Simulation summary

According to r2SCAN+rVV10, Cl4 Cs1 Sb1 in C2/m, #12 has a 44 component of the elastic stiffness tensor in Voigt notation of 8.2 GPa, a 55 component of the elastic stiffness tensor in Voigt notation of 8.5 GPa, a 66 component of the elastic stiffness tensor in Voigt notation of 5.0 GPa, a 15 component of the elastic stiffness tensor in Voigt notation of -0.2 GPa, a 25 component of the elastic stiffness tensor in Voigt notation of -0.7 GPa and a 35 component of the elastic stiffness tensor in Voigt notation of -1.6 GPa.